Computed values

Compound & Symmetry & Theory & Remark & ΔH$_{mix}$ relative to La$_2$Sc$_2$BiSb (I4mm) and La$_2$Zr$_2$BiSb (I4mm) [meV/atom] \\
\hline
La$_4$ZrSc$_3$Bi$_2$Sb$_2$ & C2 & PBEsol & doubtful: the cell and its end members may not have kept one structure & 11.30 \\